According to PBEsol, tetragonal (P42/nmc) ZrO₂:La with La at a cation-site fraction of 12.5% and compensating V_O at an O-site fraction of 3.12% (clamped to the polar phase's (001) plane at +2% biaxial strain, in its own lowest orientation, one quasi-random Zr28La4O62 cell) (remark: not checked against measurements; the tetragonal cell is distorted, and is tetragonal only on average) has an ε_∞ (mean) of 5.36.
According to LDA, Gd-substituted wurtzite GaN (4.17% cation-site substitution) (stress-free, one quasi-random Ga46Gd2N48 cell) (remark: the same calculation in r2SCAN+rVV10 missed its lab check) has an ion-clamped dielectric constant perpendicular to c of 5.82 and an electronic contribution-only relative permittivity ε_∞,33, 3 ∥ c of 5.97.
According to r²SCAN+rVV10, 1,3-dimethylimidazol-2-ylidene adsorbed on α-cristobalite SiO2(101) with 2.4 OSiMe3 and 2.4 OH per nm² (coverage 0.61 per nm², intact) (remark: distant slab atoms move, so it may depend on the cell's size; one of several forms of this termination) has a min. d(C–H), adsorbate C to surface H of 1.56 angstrom and a largest Δr(C–N) upon adsorption of -0.013 angstrom.
According to a collision-limit estimate on r²SCAN-D4//PBE0-D3(BJ), the gas-phase reaction InCl2Br → InClBr + Cl (remark: not checked against measurements) has an upper bound on log10(k∞/s⁻¹) at 200 °C of -21.6, an upper bound on log10(k∞/s⁻¹) at 300 °C of -14.8 and an upper bound on log10(k∞/s⁻¹) at 400 °C of -10.1.